Computed values

We ran HSE on Al substituting for Si near the SiO₂/Al₀.₂₅Ga₀.₇₅N interfaces on both polar faces (interface 2, Al₀.₂₅Ga₀.₇₅N (0001̄) (N face)/amorphous SiO₂, d = 5.7 Å into the SiO₂, site bonded to 4 O atoms) (remark: one site in one model; a metastable level; this method missed its lab check) and found that its transition level above valence band of Al0.25Ga0.75N (+1/0) is 0.45 eV, its transition level below conduction band of Al0.25Ga0.75N (+1/0) is 3.27 eV, its transition level above valence band of amorphous SiO2 (+1/0) is 1.28 eV and its transition level below conduction band of amorphous SiO2 (+1/0) is 6.20 eV.
When an N dangling bond + F, backed by two Si, near the interface of Si₃N₄ on polar Al₀.₂₅Ga₀.₇₅N faces (N-face (0001̄) Al₀.₂₅Ga₀.₇₅N/a-Si₃N₄ interface 2, 1.8 Å into the Si₃N₄) is calculated with HSE (remark: one site in one model; a metastable level; a lower structure may be missing; a nearby site is lower; a lower state of another sort isn't counted; the carrier is trapped on other atoms nearby; this method missed its lab check), the transition level above valence band of Al0.25Ga0.75N (+1/0) is 1.24 eV.